{"formula": "acetylacetone (enol) adsorbed on amorphous HfO2 with 6.7 OH per nm²", "case": "coverage 0.84 per nm², intact", "xc": "r²SCAN+rVV10", "remark": "not checked against measurements; one small patch, and a learned potential made the glass", "E_ads (negative for stable adsorption) [eV]": -1.41}
{"formula": "WF6 on amorphous SiO2 with fluorine at 4.1 per nm²", "case": "coverage 0.69 per nm², intact", "xc": "rev-vdW-DF2//r²SCAN+rVV10", "remark": "not checked against measurements; one small patch, and a learned potential made the glass; the surface is metastable, as it has a lower form", "E_ads (negative for stable adsorption) [eV]": -0.39}
{"formula": "MoF6 on bare alpha-Al2O3(0001)", "case": "coverage 0.73 per nm², intact", "xc": "ωB97M-V//r²SCAN+rVV10", "remark": "not checked against measurements; partly dissociated, with a bond stretched by over 18%; at best metastable, as a reacted form is lower in r2SCAN+rVV10; a bond of the surface opens", "E_ads (negative for stable adsorption) [eV]": -2.19}
{"formula": "Si(OEt)4 adsorbed on Si(110), with one H on each top Si atom", "case": "coverage 0.80 per nm², intact", "xc": "ωB97M-V//r²SCAN+rVV10", "remark": "not checked against measurements", "E_ads (negative for stable adsorption) [eV]": -0.73}
{"formula": "Al(CH3)3 adsorbed on Mo(321)", "xc": "optB88-vdW//rev-vdW-DF2", "remark": "the same calculation in rev-vdW-DF2 missed its lab check; some starts fell apart, so it may be short-lived", "adsorption energy (negative values indicate binding) [eV]": -2.37, "formation energy relative to Al(s), CH4(g) and H2(g) [eV]": -0.55}
{"formula": "NH3 adsorbed on O-precovered Ru(10-15) with 8.9 O atoms per nm²", "case": "1.35 nm² cell", "xc": "r²SCAN+rVV10//rev-vdW-DF2", "remark": "the same calculation in rev-vdW-DF2 missed its lab check on clean surfaces; the layer rearranges into a higher form than its reference, and a lower one may exist; the search may have missed a lower arrangement of the layer", "adsorption energy (negative values indicate binding) [eV]": -1.68, "change in adsorption energy relative to the clean surface (positive = weaker binding) [eV]": -0.19}